formula	space group	theory	direction-averaged hole mass m_h (harmonic mean) [m0]	mixing enthalpy with respect to C2/m CaBiSe2Br and C2/m CaBiTe2Br [meV/atom]
BiCaTeSeBr	#12	DFT-r2SCAN	1.449	-1.367